First-principles data

r²SCAN gives Ni$_2$AcAs$_2$ (I4/mmm) a mass density of 9.06 g/cm3, an energy relative to competing phases of 37 meV per atom, a cohesive energy E$_c$ of 4.56 eV per atom and a DOS at the Fermi level of 0.44 per eV per atom.
Experiment gives ThO2 (Fm-3m) a cohesive energy of 8.022 eV per atom (heats of formation). Experiment gives ThO2 (fluorite, Fm-3m) a density of 10 g/cm³ (theoretical density). r2SCAN+rVV10 predicts that ThO2 (P42/mnm) has a mass density of 8.52 g/cm3 and a cohesive energy E$_c$ of 8.01 eV per atom.
r²SCAN gives Co$_2$BeO$_4$ (Fd-3m) a mass density of 5.62 g/cm3 and a cohesive energy E$_c$ of 5.30 eV per atom.
Measurements on ZnTe (F-43m) find a cohesive energy of 2.28 eV per atom (heats of formation). Measurements on ZnTe (sphalerite type, F-43m) find a density of 5.641 g/cm³ (298 K, X-ray diffraction). r2SCAN+rVV10 gives ZnTe (P4$_2$/mnm) a mass density of 5.40 g/cm3, an energy relative to competing phases of 66 meV per atom and a cohesive energy E$_c$ of 2.54 eV per atom.
r²SCAN gives BeZnS$_2$ (Pca2$_1$) a mass density of 3.42 g/cm3, an energy relative to competing phases of 13 meV per atom and a cohesive energy E$_c$ of 3.88 eV per atom.
r²SCAN gives BaSi(BO3)2 (R-3c) a mass density of 4.27 g/cm3, an energy relative to competing phases of 96 meV per atom and a cohesive energy E$_c$ of 6.46 eV per atom.
r²SCAN predicts that Ti9SbS16 (P-3m1) has a mass density of 3.47 g/cm3, an energy relative to competing phases of 41 meV per atom, a cohesive energy E$_c$ of 4.99 eV per atom and a DOS at the Fermi level of 0.55 per eV per atom.
In the lab, CeS2 (orthorhombic, Pnma) shows a density of 4.9 g/cm³. In the lab, CeS2 (phase not stated) shows a cohesive energy of 385.25 kcal/mol. r²SCAN predicts that alpha-CeS$_2$ has a mass density of 5.02 g/cm3, a cohesive energy E$_c$ of 5.35 eV per atom and a DOS at the Fermi level of 0.029 per eV per atom.